DFT results

1. C2 Nb1 Sc1 [P63/mmc, #194]: optPBE-vdW DOS within ~0.4 eV of EF 0.277 states/eV per atom
2. Hf4 Ni1 Si1(101) slab [P4/mcc, #124], thickness t = 8.0 Å: PET-OMat-S (machine-learned potential) surface energy 1.85 J m-2
3. Ni1 O2 Pt1, film, in (11-20) orientation,, ~7 Å thick, indexed on the ordered crystal's axes: DFT (r2SCAN) (remark: not the ground state) DOS within ~0.2 eV of EF 0.355 states/eV per atom, largest on-site spin moment 1.361 μ_B
4. Nb4InC2P [P-6m2], Cl substituting for P, 1 in 4: rVV10 DOS within ~0.4 eV of EF 0.453 states/eV per atom
5. Ge2 Mo1 Ti2(100) slab [P4/mbm, #127], thickness t = 13.2 Å: DFT (LDA) (remark: doubtful: it includes the strain energy of another functional's geometry) surface energy 2.63 J m-2
6. N3 O2 Zr8(110) slab [C2/m, #12], thickness t = 11.0 Å: SevenNet-l3i5 (machine-learned potential) surface energy 0.65 J m-2
7. Sr2Au4ZnAl3 [P-4m2], Ag substituting for Au (site 2 of 3), 25% Ag: DFT (LDA) DOS within ~0.4 eV of EF 0.510 states/eV per atom
8. Ag4 Au5 Pt1 [P4/mmm, #123]: EAM (force field) bulk elastic modulus 142 GPa